Simulation summary

According to r2SCAN molecular dynamics, the Ge primary knock-on atom (PKA) in ordered Si0.5Ge0.5 in F-43m, cubic (bonded to 4 Si, 144-atom cell at 0 K, kicked along [-0.2 -1 -0.57], 29° from pointing at a bonded neighbour, on a line that passes 1.2 Å from the Si atom 2.1 Å ahead, one trajectory after a recoil of 22.6 eV) has a number of surviving Ge vacancies of 0.00, a number of surviving Si vacancies of 1, a total number of atoms left in interstitial, off-lattice or antisite positions of 1, a like-atom replacement count of 0.00 and a final displacement of the primary knock-on atom of 0.3 angstrom. At the r2SCAN molecular dynamics level, a recoiling Ge atom in Ge in Fd-3m (bonded to 4 Ge, 144-atom cell at 0 K, kicked about 3° off [-1-1-1], 69° from pointing at a bonded neighbour, on a line that passes 2.1 Å from the Ge atom 4.2 Å ahead, one trajectory after a recoil of 9.95 eV) shows a number of surviving Ge vacancies of 1, a total number of atoms left in interstitial, off-lattice or antisite positions of 1, a like-atom replacement count of 0.00 and a final displacement of the primary knock-on atom of 4.8 angstrom.